Compound	System	Functional	Remark	Breaking I-H bond distance at the TS [Å]	TS H···O distance (bond formation) [Å]	Magnitude of the TS imaginary frequency with the slab atoms held fixed [cm^-1]	net charge on the adsorbate at the saddle point (Bader partitioning) [e]	Zero-point energy contribution to the forward activation barrier [eV]
reaction HI* + O* → OH* + I* on Mo(110) precovered with 10.7 O per nm²	cell cross-section 1.12 nm^2	rev-vdW-DF2	the layer has a lower arrangement that the search missed	1.72	1.61	478	-0.92	-0.04